{"formula": "orthorhombic Cl₂F₂KRb", "sg": "#63", "xc": "r2SCAN meta-GGA", "mean distance from K to its 5 nearest neighbours [Å]": 2.724}
{"formula": "hexagonal Ba₃La", "sg": "#187", "xc": "DFT (PBEsol)", "resistivity at 300 K [μΩ cm]": 88}
{"formula": "monoclinic FHK", "sg": "#12", "xc": "DFT (PBEsol)", "remark": "doubtful", "lattice constant c [Å]": 7.612}
{"formula": "trigonal C₃Si₂Ta", "sg": "#156", "case": "+2% uniaxial strain parallel to [0001]", "xc": "DFT (PBEsol)", "volume [Å³ per atom]": 12}
{"formula": "InGa2Al2As5", "sg": "I-4m2", "xc": "M08-SO", "calculated smallest direct gap [eV]": 2.978}
{"formula": "orthorhombic BaP₂SrZn", "sg": "#36", "xc": "PET-OMat-S (machine-learned potential)", "shear modulus (Hill average) [GPa]": 19.69, "Young's modulus (Hill average) [GPa]": 49.72, "Poisson's ratio (Hill average)": 0.262, "longitudinal speed of sound in a polycrystal [km/s]": 3.788, "transverse speed of sound in a polycrystal [km/s]": 2.150, "elastic Debye temperature [K]": 235.9}
{"formula": "Sc4Sb2AsTe", "sg": "Cmmm", "xc": "PET-OMat-S (machine-learned potential)", "energy of formation [eV per atom]": -1.1}
{"formula": "CV2", "sg": "P-3m1", "case": "-1.2% uniaxial strain along [11-20]", "xc": "DFT-LDA", "remark": "without LO-TO splitting", "top optical phonon [cm⁻¹]": 726}
{"formula": "rhombohedral Al₃O₆Sc", "sg": "#148", "xc": "DSH", "calculated band gap [eV]": 7.8}
{"formula": "tetragonal CNb₂Si₂Sr", "sg": "#123", "xc": "DFT (PBEsol)", "volume [Å³ per atom]": 18}
{"formula": "rhombohedral MgSe₅Sn₄", "sg": "#166", "xc": "DFT (PBEsol)", "bulk modulus [GPa]": 57}
{"formula": "trigonal Be₃Hg₂Se₆Zn", "sg": "#156", "xc": "MS0", "remark": "doubtful: the gap is so narrow that the bands may be inverted", "hole mass (harmonic mean over directions) [m_e]": 0.235}